Q: What does r²SCAN + SOC give for AlScGe [Cmcm] (r²SCAN meta-GGA geometry, axes labelled b, c, a from longest to shortest)?
A: The average Fermi velocity is 6.58 ×10⁵ m/s.

Q: What does DFT-PBEsol give for Al₄W [Cm] (r2SCAN-optimized geometry with lattice parameters c < a < b)?
A: The average Fermi velocity is 3.21 ×10⁵ m/s.

Q: What does hybrid DFT (HSE06) give for Nb5Pd4P4 [I4/m] (r2SCAN structure)?
A: The average Fermi velocity is 3.98 ×10⁵ m/s.

Task: estimate the r²SCAN + SOC result for Sr3Al2Si2 [Immm] (r2SCAN structure, axes a < b < c).
Answer: average Fermi velocity 4.84 ×10⁵ m/s

Task: estimate the LAK result for D1a Ni₄W (at the r2SCAN equilibrium geometry).
Answer: average Fermi velocity 2.76 ×10⁵ m/s

Task: estimate the DFT-PBEsol result for NiZr₂P₂ [P6₃/mmc] (at the r2SCAN equilibrium geometry).
Answer: average Fermi velocity 4.97 ×10⁵ m/s

Q: What does DFT-PBEsol give for breithauptite (nickel antimonide) (at the r2SCAN equilibrium geometry)?
A: The average Fermi velocity is 7.84 ×10⁵ m/s.

Q: What does hybrid DFT (HSE06) give for GaTi₂N [P6₃/mmc] (at the r2SCAN equilibrium geometry)?
A: The average Fermi velocity is 5.51 ×10⁵ m/s.

Q: What does DFT-PBEsol give for δ-Ni₃Nb (r²SCAN meta-GGA geometry, axes labelled b, c, a from longest to shortest)?
A: The average Fermi velocity is 3.19 ×10⁵ m/s.

Task: estimate the DFT-PBEsol result for In₃AgZr₅ [P6₃/mcm] (at the r2SCAN equilibrium geometry).
Answer: average Fermi velocity 2.64 ×10⁵ m/s

Task: estimate the DFT (r2SCAN) result for GaAu₂Mg [P6₃/mmc] (at the r2SCAN equilibrium geometry).
Answer: average Fermi velocity 12.2 ×10⁵ m/s

Task: estimate the r²SCAN + SOC result for AuCu3-type Tl₃Y [Pm3̄m] (at the r2SCAN equilibrium geometry).
Answer: average Fermi velocity 8.07 ×10⁵ m/s

Task: estimate the DFT (r2SCAN) result for Ni₃Zr₂Si₄ [Cmce] (r²SCAN meta-GGA geometry, axes labelled b, c, a from longest to shortest).
Answer: average Fermi velocity 4.02 ×10⁵ m/s

Q: What does r²SCAN + SOC give for cubic perovskite Rh₃ScB (at the r2SCAN equilibrium geometry)?
A: The average Fermi velocity is 3.38 ×10⁵ m/s.

Task: estimate the LAK result for In₂Pt₈As [P4/mmm] (at the r2SCAN equilibrium geometry).
Answer: average Fermi velocity 4.63 ×10⁵ m/s

Q: What does DFT-PBEsol give for cubic Laves phase SrPd2 [Fd-3m] (r2SCAN structure)?
A: The average Fermi velocity is 4.33 ×10⁵ m/s.

Q: What does DFT (r2SCAN) give for SrPd2Bi2 [P21/m] (r2SCAN structure, axes b < a < c) (remark: without dispersion, so weakly bound layers or chains may lie too far apart)?
A: The average Fermi velocity is 6.23 ×10⁵ m/s.

Task: estimate the DFT (r2SCAN) result for C14 Laves phase Na₂Cs [P6₃/mmc] (at the r2SCAN equilibrium geometry).
Answer: average Fermi velocity 5.62 ×10⁵ m/s

Task: estimate the hybrid DFT (HSE06) result for AlTa₂C MAX phase [P6₃/mmc] (at the r2SCAN equilibrium geometry).
Answer: average Fermi velocity 7.99 ×10⁵ m/s

Q: What does DFT (r2SCAN) give for NbZrP [Pnma] (r²SCAN geometry, b < a < c setting)?
A: The average Fermi velocity is 4.25 ×10⁵ m/s.

Q: What does hybrid DFT (HSE06) give for Chevrel-phase lanthanum molybdenum sulfide (at the r2SCAN equilibrium geometry)?
A: The average Fermi velocity is 1.90 ×10⁵ m/s.

Q: What does hybrid DFT (HSE06) give for Ta3Ru5B2 [P4/mbm] (r2SCAN structure)?
A: The average Fermi velocity is 6.82 ×10⁵ m/s.

Q: What does hybrid DFT (HSE06) give for CsCl-type BeTi (at the r2SCAN equilibrium geometry) (remark: it may really have a gap in this method)?
A: The average Fermi velocity is 4.50 ×10⁵ m/s.

Q: What does LAK give for tetragonal pentamolybdenum trisilicide (at the r2SCAN equilibrium geometry)?
A: The average Fermi velocity is 3.97 ×10⁵ m/s.